non-crystalline InGaZnO₄ formed by cooling at 270 kelvin per picosecond, In atom (neighbours O at 2.05, 2.11, 2.12, 2.12 and 2.32 Å; nearest metal Zn at 3.23 Å; 2.29 Å from the defect) at an O vacancy (charge +1; the missing O was bonded to 3 In and 1 Ga; nearest metals In at 2.1 Å, In at 2.3 Å, Ga at 2.7 Å, In at 2.8 Å and In at 3.6 Å); LAK on r2SCAN geometries (remark: not checked against measurements; a learned potential made the glass; it may ionize in a larger cell; the isotropic part lacks core polarization; this form is never the stable one in HSE06); isotropic ¹¹⁵In hyperfine coupling: 76.0 MHz; principal ¹¹⁵In hyperfine value (smallest in size): 70.0 MHz; principal ¹¹⁵In hyperfine value (middle in size): 71.0 MHz; principal ¹¹⁵In hyperfine value (largest in size): 88.0 MHz
α-quartz SiO2 (P3221), B on Si's site next to N on O's site, charge 0, spin 1, about C1 symmetry, nucleus: O with 2 Si at 1.59 to 1.62 Å, 2.73 Å from the atom with the most spin; HSE06 (remark: the ground state is unsure; HSE06, which gave the structure, may spread the hole too far); principal ¹⁷O hyperfine value (smallest in size): 1.08 MHz; principal ¹⁷O hyperfine value (middle in size): 2.06 MHz; principal ¹⁷O hyperfine value (largest in size): -5.70 MHz; core-polarization part of the isotropic ¹⁷O hyperfine coupling: 2.14 MHz
IrCl3 adsorbed on Ir(111); optB88-vdW//rev-vdW-DF2 (remark: the same calculation in rev-vdW-DF2 missed its lab check on binding energies); harmonic free energy of adsorption at 10 Pa (200 °C): -3.09 eV; harmonic free energy of adsorption at 10 Pa (300 °C): -2.79 eV; harmonic free energy of adsorption at 10 Pa (400 °C): -2.50 eV
amorphous mixed oxide of indium, gallium and zinc in the atomic proportions 5:1:6, O atom (bonded to 1 In and 2 Zn; 2.80 Å from the defect) at an O vacancy holding one H (charge +1; as H on metal; the missing O was bonded to 2 In and 2 Zn; nearest metals Zn at 1.9 Å, In at 2.0 Å, In at 2.2 Å, Zn at 2.4 Å and Zn at 3.0 Å); r2SCAN (remark: such values missed their lab check; a learned potential made the glass); quadrupole coupling C_Q of ¹⁷O: 3.73 MHz; field-gradient asymmetry η: 0.45